Simulation summary

Compound	Space group	Method	Result
Mn3Ti(PO4)4	Pm	r²SCAN+U	shear modulus G 40.4 GPa; tensile modulus 94.3 GPa; Poisson ratio (ν) 0.17; ρ 3.46 g/cm^3; bulk modulus B 46.6 GPa; universal anisotropy factor AU 1.1
Ru4EuSb12	Im-3, no. 204	DFT (r2SCAN)	ħω_p 1.66 eV; root-mean-square Fermi velocity 2.12 ×10⁵ m/s; interconnect figure of merit ρλ 44.1 ×10⁻¹⁶ Ω m²; degree of transport spin polarisation 0.0 %